Computed values

r²SCAN+rVV10 gives Ba2Gd2O5 [P4mm] a formation energy of -3.27 eV/atom.